1. SiGeO4 (C2221): r²SCANh (remark: doubtful: it includes the strain energy of another functional's geometry) energy of mixing from GeO2 and SiO2 in the P41212 structure 11.39 meV/atom